Within HSE06@PBE, a free-standing 2D crystal of ordered InSe0.5S0.5 is found to have a theoretical band gap of 2.47 eV.
SrAl4 [I4/mmm] was studied in DFT (LDA), where its electronic DOS in a window of about ±0.4 eV centered on the Fermi energy equals 0.293 states/eV per atom.
Within DFT (r2SCAN), a sheet of MoS2 (two layers, turned 180°, S over S) is found to have a valence band maximum below the vacuum level of 5.85 eV.
Within DFT-PBEsol, barium dioxide [Cmcm] is found to have a theoretical band gap of 2.46 eV.